Computed values

formula, symmetry, system, theory, remark, result
elemental ruthenium (Ru), "P63/mmc, no. 194", "substitutional-interstitial Cu-H pair (Cu on the Ru site), supercell, N_sites = 96", PBEsol on rescaled r2SCAN geometries, not checked against measurements, "binding energy (most stable structure identified, positive for attraction and negative for repulsion) 0.058 eV"
copper (Cu), "Fm-3m, no. 225", "pair of substitutional Al and Co atoms on the Cu sublattice, 108-site supercell, pair separation 2.55 Å, lattice-site separation 2.53 Å, 4 common host neighbors", RPBE on rescaled r2SCAN geometries, the same calculation in r2SCAN missed its lab check on indium's pairs in Cu and Ag, pair binding energy (positive when binding is favorable) 0.121 eV